Computed values

Calculations on Ag4MgCa (F-43m) with DFT (r2SCAN) yield a Ca 3d partial density of states at the Fermi level per eV per Ca atom of 0.79 and an Ag 4d partial density of states at the Fermi level per eV per Ag atom of 0.053.